Computed values

Within ωB97X-D3(BJ), the gas-phase reaction MoH2Cp2 + Si(OH)3(Si(OH)3) → MoH(Si(OH)3)Cp2 + SiH(OH)3 (second reactant: a molecular model of an oxygen vacancy, which is an Si-Si bond; surface modeled: silica) is found to have a reacting Mo-H bond length in reactant 1 of 1.67 Å, a Mayer bond order of the reacting Mo-H bond in the first reactant of 0.84, a Mo Hirshfeld charge (first reactant) of 0.35 e, a silicon-silicon internuclear separation in the reacting bond of the second reactant of 2.32 Å, a Si-Si Mayer bond order (reacting bond, second reactant) of 0.88 and a q(Si) (Hirshfeld, reacting atom of reactant 2) of 0.42 e.